DFT results

We ran LDA on antifluorite sodium sulfide (-2% (001) biaxial strain) and found that its strain energy per atom is 3.919 meV per atom and its average in-plane normal stress (+ tensile, − compressive) is -1.450 GPa.
When α-germanium telluride (+2% (0001) biaxial strain) is calculated with PBE, the strain energy per atom is 5.637 meV per atom and the average in-plane normal stress (+ tensile, − compressive) is 1.675 GPa.